Relaxed structures from a DFT study of GaMe3 adsorbed on fluorinated anatase TiO2(001), with 4.7 terminal F per nm²

They can include metastable forms and reference structures, such as a clean host or a free molecule. Learned potentials proposed many of the starting structures, and made any amorphous part.

A slab (C3F12GaH9O66Ti36), relaxed in r2SCAN+rVV10 with the first 57 atoms held:
127
Lattice="11.3252 0 0 0 11.3252 0 0 0 31" pbc="T T F"
F 3.768 4.335 5.008
F 7.544 4.325 5
F 11.319 4.337 5.009
F 3.769 6.906 5.009
F 7.546 6.896 5.016
F 11.319 6.907 5.008
O 3.77 1.609 5.82
O 7.545 1.607 5.821
O 11.318 1.609 5.819
O 3.769 9.633 5.819
O 7.543 9.63 5.817
O 11.322 9.633 5.818
Ti 3.769 3.296 6.407
Ti 7.545 3.295 6.405
Ti 11.319 3.296 6.407
Ti 3.769 7.946 6.407
Ti 7.545 7.944 6.408
Ti 11.32 7.946 6.406
Ti 3.769 11.283 6.59
Ti 7.544 11.28 6.59
Ti 11.319 11.283 6.589
O 1.882 3.5 6.858
O 5.658 3.503 6.857
O 9.432 3.503 6.857
O 1.882 7.74 6.858
O 5.657 7.74 6.858
O 9.433 7.743 6.859
O 1.882 11.284 6.949
O 5.657 11.283 6.949
O 9.432 11.28 6.949
O 3.77 3.715 8.383
O 7.545 3.715 8.383
O 11.32 3.714 8.383
O 3.77 7.529 8.384
O 7.545 7.529 8.384
O 11.32 7.528 8.384
O 3.769 11.283 8.504
O 7.545 11.282 8.504
O 11.319 11.285 8.504
Ti 1.884 3.74 8.813
Ti 5.659 3.74 8.813
Ti 9.433 3.74 8.813
Ti 1.882 7.504 8.814
Ti 5.657 7.505 8.814
Ti 9.433 7.505 8.814
Ti 1.882 11.285 8.899
Ti 5.657 11.286 8.899
Ti 9.432 11.286 8.899
O 1.883 5.622 9.229
O 5.657 5.622 9.229
O 9.433 5.622 9.229
O 1.882 1.847 9.27
O 5.657 1.847 9.27
O 9.431 1.847 9.27
O 1.881 9.396 9.271
O 5.657 9.396 9.271
O 9.433 9.396 9.272
O 1.913 3.74 10.804
O 5.657 3.74 10.802
O 9.402 3.74 10.804
O 1.879 7.503 10.845
O 5.657 7.502 10.848
O 9.435 7.503 10.845
O 1.909 11.29 10.854
O 5.657 11.288 10.86
O 9.405 11.291 10.854
Ti 1.887 1.865 11.193
Ti 5.657 1.867 11.194
Ti 9.427 1.865 11.194
Ti 1.866 5.624 11.266
Ti 5.657 5.622 11.261
Ti 9.448 5.624 11.265
Ti 1.877 9.371 11.281
Ti 5.657 9.37 11.281
Ti 9.437 9.371 11.281
O 3.774 1.87 11.594
O 7.54 1.87 11.594
O 11.32 1.882 11.577
O 11.32 5.527 11.641
O 3.773 5.583 11.69
O 7.542 5.583 11.69
O 3.777 9.422 11.716
O 7.537 9.422 11.716
O 11.32 9.482 11.656
O 1.884 1.849 13.152
O 9.43 1.85 13.152
O 5.657 1.884 13.156
O 5.657 5.411 13.22
O 1.886 5.498 13.23
O 9.428 5.498 13.23
O 1.888 9.543 13.251
O 5.657 9.545 13.272
O 9.426 9.544 13.252
Ti 3.769 1.866 13.496
Ti 7.545 1.866 13.496
Ti 11.32 1.903 13.471
F 11.32 7.468 13.503
Ti 3.768 5.214 13.656
Ti 7.547 5.214 13.656
Ti 11.319 5.455 13.688
Ti 11.319 9.703 13.664
Ti 3.774 9.821 13.69
Ti 7.541 9.821 13.69
O 11.32 3.637 14.035
O 11.32 0.103 14.101
O 3.778 0.192 14.237
O 7.537 0.192 14.237
O 3.747 3.529 14.256
O 7.567 3.529 14.256
F 7.52 6.277 15.05
F 3.795 6.277 15.05
F 3.697 8.861 15.16
F 7.617 8.861 15.161
H 0.94 8.544 15.364
H 10.374 8.543 15.363
F 11.317 5.876 15.511
C 11.32 8.865 15.802
H 11.319 9.787 16.372
H 2.534 7.021 17.061
H 8.781 7.018 17.062
Ga 11.319 7.229 17.127
C 1.774 6.879 17.83
C 9.54 6.886 17.833
H 1.843 5.857 18.207
H 9.47 5.87 18.225
H 1.994 7.557 18.657
H 9.319 7.577 18.651

A slab (C3F12GaH9O66Ti36), relaxed in r2SCAN+rVV10 with the first 57 atoms held:
127
Lattice="11.3252 0 0 0 11.3252 0 0 0 31" pbc="T T F"
F 3.768 4.335 5.008
F 7.544 4.325 5
F 11.319 4.337 5.009
F 3.769 6.906 5.009
F 7.546 6.896 5.016
F 11.319 6.907 5.008
O 3.77 1.609 5.82
O 7.545 1.607 5.821
O 11.318 1.609 5.819
O 3.769 9.633 5.819
O 7.543 9.63 5.817
O 11.322 9.633 5.818
Ti 3.769 3.296 6.407
Ti 7.545 3.295 6.405
Ti 11.319 3.296 6.407
Ti 3.769 7.946 6.407
Ti 7.545 7.944 6.408
Ti 11.32 7.946 6.406
Ti 3.769 11.283 6.59
Ti 7.544 11.28 6.59
Ti 11.319 11.283 6.589
O 1.882 3.5 6.858
O 5.658 3.503 6.857
O 9.432 3.503 6.857
O 1.882 7.74 6.858
O 5.657 7.74 6.858
O 9.433 7.743 6.859
O 1.882 11.284 6.949
O 5.657 11.283 6.949
O 9.432 11.28 6.949
O 3.77 3.715 8.383
O 7.545 3.715 8.383
O 11.32 3.714 8.383
O 3.77 7.529 8.384
O 7.545 7.529 8.384
O 11.32 7.528 8.384
O 3.769 11.283 8.504
O 7.545 11.282 8.504
O 11.319 11.285 8.504
Ti 1.884 3.74 8.813
Ti 5.659 3.74 8.813
Ti 9.433 3.74 8.813
Ti 1.882 7.504 8.814
Ti 5.657 7.505 8.814
Ti 9.433 7.505 8.814
Ti 1.882 11.285 8.899
Ti 5.657 11.286 8.899
Ti 9.432 11.286 8.899
O 1.883 5.622 9.229
O 5.657 5.622 9.229
O 9.433 5.622 9.229
O 1.882 1.847 9.27
O 5.657 1.847 9.27
O 9.431 1.847 9.27
O 1.881 9.396 9.271
O 5.657 9.396 9.271
O 9.433 9.396 9.272
O 1.913 3.74 10.804
O 5.658 3.74 10.802
O 9.402 3.74 10.804
O 1.88 7.503 10.845
O 5.657 7.502 10.848
O 9.435 7.503 10.845
O 1.909 11.29 10.854
O 5.657 11.288 10.86
O 9.406 11.291 10.854
Ti 1.887 1.865 11.193
Ti 5.657 1.867 11.194
Ti 9.427 1.865 11.194
Ti 1.867 5.624 11.265
Ti 5.658 5.622 11.261
Ti 9.448 5.624 11.265
Ti 1.877 9.371 11.282
Ti 5.657 9.37 11.281
Ti 9.438 9.371 11.281
O 3.774 1.87 11.594
O 7.54 1.87 11.594
O 11.32 1.883 11.577
O 11.32 5.527 11.641
O 3.773 5.583 11.69
O 7.542 5.583 11.69
O 3.777 9.422 11.716
O 7.537 9.422 11.716
O 11.32 9.483 11.656
O 9.43 1.85 13.152
O 1.884 1.85 13.152
O 5.657 1.885 13.156
O 5.658 5.41 13.22
O 1.887 5.498 13.23
O 9.428 5.498 13.23
O 1.888 9.543 13.251
O 5.657 9.545 13.272
O 9.426 9.544 13.252
Ti 3.769 1.866 13.496
Ti 7.545 1.866 13.496
Ti 11.32 1.904 13.471
F 11.319 7.468 13.502
Ti 3.768 5.214 13.656
Ti 7.547 5.214 13.656
Ti 11.32 5.456 13.688
Ti 11.32 9.704 13.664
Ti 3.774 9.821 13.69
Ti 7.541 9.821 13.69
O 11.32 3.637 14.036
O 11.32 0.104 14.101
O 3.778 0.192 14.237
O 7.536 0.192 14.238
O 3.747 3.53 14.256
O 7.568 3.53 14.256
F 3.795 6.279 15.049
F 7.519 6.277 15.051
F 3.696 8.863 15.162
F 7.617 8.861 15.16
H 0.942 8.544 15.363
H 10.375 8.542 15.365
F -0.001 5.878 15.511
C 11.321 8.864 15.802
H 11.322 9.786 16.372
H 2.537 7.016 17.063
H 8.788 7.002 17.056
Ga -0.001 7.229 17.126
C 1.778 6.884 17.834
C 9.546 6.876 17.83
H 1.847 5.867 18.223
H 9.482 5.858 18.219
H 9.319 7.563 18.648
H 1.998 7.572 18.652

A slab (C3F12GaH9O66Ti36), relaxed in r2SCAN+rVV10 with the first 57 atoms held:
127
Lattice="11.3252 0 0 0 11.3252 0 0 0 31" pbc="T T F"
F 3.768 4.335 5.008
F 7.544 4.325 5
F 11.319 4.337 5.009
F 3.769 6.906 5.009
F 7.546 6.896 5.016
F 11.319 6.907 5.008
O 3.77 1.609 5.82
O 7.545 1.607 5.821
O 11.318 1.609 5.819
O 3.769 9.633 5.819
O 7.543 9.63 5.817
O 11.322 9.633 5.818
Ti 3.769 3.296 6.407
Ti 7.545 3.295 6.405
Ti 11.319 3.296 6.407
Ti 3.769 7.946 6.407
Ti 7.545 7.944 6.408
Ti 11.32 7.946 6.406
Ti 3.769 11.283 6.59
Ti 7.544 11.28 6.59
Ti 11.319 11.283 6.589
O 1.882 3.5 6.858
O 5.658 3.503 6.857
O 9.432 3.503 6.857
O 1.882 7.74 6.858
O 5.657 7.74 6.858
O 9.433 7.743 6.859
O 1.882 11.284 6.949
O 5.657 11.283 6.949
O 9.432 11.28 6.949
O 3.77 3.715 8.383
O 7.545 3.715 8.383
O 11.32 3.714 8.383
O 3.77 7.529 8.384
O 7.545 7.529 8.384
O 11.32 7.528 8.384
O 3.769 11.283 8.504
O 7.545 11.282 8.504
O 11.319 11.285 8.504
Ti 1.884 3.74 8.813
Ti 5.659 3.74 8.813
Ti 9.433 3.74 8.813
Ti 1.882 7.504 8.814
Ti 5.657 7.505 8.814
Ti 9.433 7.505 8.814
Ti 1.882 11.285 8.899
Ti 5.657 11.286 8.899
Ti 9.432 11.286 8.899
O 1.883 5.622 9.229
O 5.657 5.622 9.229
O 9.433 5.622 9.229
O 1.882 1.847 9.27
O 5.657 1.847 9.27
O 9.431 1.847 9.27
O 1.881 9.396 9.271
O 5.657 9.396 9.271
O 9.433 9.396 9.272
O 1.868 3.741 10.795
O 5.673 3.741 10.795
O 9.433 3.74 10.811
O 1.877 7.498 10.845
O 5.664 7.498 10.845
O 9.433 7.507 10.843
O 1.905 11.289 10.867
O 5.635 11.29 10.867
O 9.432 11.287 10.854
Ti 1.887 1.865 11.203
Ti 5.653 1.865 11.204
Ti 9.433 1.866 11.205
Ti 1.858 5.62 11.249
Ti 5.683 5.62 11.249
Ti 9.433 5.637 11.253
Ti 1.895 9.367 11.29
Ti 5.645 9.367 11.29
Ti 9.432 9.381 11.288
O -0.001 1.851 11.602
O 3.77 1.913 11.619
O 7.541 1.851 11.602
O 3.77 5.588 11.668
O 7.553 5.6 11.673
O 11.313 5.6 11.673
O 0 9.411 11.713
O 3.77 9.378 11.708
O 7.54 9.411 11.713
O 9.433 1.839 13.152
O 1.886 1.945 13.158
O 5.655 1.946 13.158
O 1.87 5.384 13.192
O 5.671 5.383 13.192
O 9.433 5.491 13.217
O 9.432 9.6 13.241
O 1.891 9.538 13.259
O 5.649 9.538 13.259
Ti 0 1.863 13.512
Ti 3.77 1.921 13.534
Ti 7.541 1.863 13.512
Ti 3.77 5.279 13.592
Ti 7.557 5.219 13.664
Ti 11.309 5.218 13.664
Ti -0.001 9.815 13.69
Ti 3.77 9.806 13.724
Ti 7.541 9.815 13.69
O 3.771 0.204 14.124
O 0.022 0.188 14.232
O 7.518 0.188 14.231
O 7.613 3.542 14.243
O 11.254 3.541 14.243
O 3.77 3.614 14.326
F 3.77 6.633 14.699
F 0.047 6.245 15.074
F 7.494 6.247 15.073
F 7.572 8.822 15.123
F 11.293 8.82 15.122
F 3.77 9.073 15.308
H 2.079 1.163 15.85
H 5.467 1.164 15.854
H 1.246 2.705 16.199
H 6.298 2.71 16.192
C 2.077 2.055 16.48
C 5.471 2.059 16.479
Ga 3.772 3.078 16.547
H 2.884 5.449 17.034
H 4.655 5.451 17.044
C 3.768 4.877 17.317
H 1.886 1.704 17.499
H 5.666 1.714 17.499
H 3.762 4.781 18.406
